Computed values

Q: What does rev-vdW-DF2 give for SiHCH3 adsorbed on Si/Ti-terminated Ti5Si3(0001) (remark: the program warned about an electronic state)?
A: The shortest bond from adsorbate H to surface Ti is 1.96 Å, the shortest bond from adsorbate Si to surface Ti is 2.46 Å, the longest C-H bond length within the adsorbate is 1.13 Å, the C-Si bond length within the adsorbate is 1.92 Å and the Si-H bond length within the adsorbate is 1.61 Å.